DFT results

[G₀W₀@r²SCAN] La3Bi2Te (space group Immm, #71), start: r²SCAN: quasiparticle renormalization factor Z at E_F from G₀W₀ on top of r²SCAN = 0.67, Fermi-level band narrowing in r2SCAN-based single-shot GW = -72 %, occupied bandwidth from G₀W₀ on top of r²SCAN = 5.04 eV
[G₀W₀@r²SCAN] L12 AgAu3, start: r²SCAN: quasiparticle renormalization factor Z at E_F from G₀W₀ on top of r²SCAN = 0.78, Fermi-level band narrowing in r2SCAN-based single-shot GW = -2 %, occupied bandwidth from G₀W₀ on top of r²SCAN = 9.49 eV
[G₀W₀@r²SCAN] LiTiSe2 (space group P-3m1, #164), start: r²SCAN: quasiparticle renormalization factor Z at E_F from G₀W₀ on top of r²SCAN = 0.59, Fermi-level band narrowing in r2SCAN-based single-shot GW = 6 %, occupied bandwidth from G₀W₀ on top of r²SCAN = 7.00 eV
[G₀W₀@r²SCAN] HfPdCu (space group I4mm), start: r²SCAN: quasiparticle renormalization factor Z at E_F from G₀W₀ on top of r²SCAN = 0.72, Fermi-level band narrowing in r2SCAN-based single-shot GW = -5 %, occupied bandwidth from G₀W₀ on top of r²SCAN = 8.48 eV